Simulation summary

InDy3C (Pm-3m)
functional: r2SCAN+rVV10
remark: 4f levels left out
theoretical energy band gap: 0.00 eV